{"formula": "NaCuF₃", "sg": "Pnma", "case": "(100) surface plane, film thickness 5.6 Å", "xc": "DFT (PBEsol)", "largest spin moment on one atom [μB]": 0.563}
{"formula": "BaMgBiF", "sg": "P4/nmm", "case": "Ag substituting for Mg, 1 in 8", "xc": "r2SCAN meta-GGA", "remark": "doubtful", "net spin moment of the cell [μB]": 1}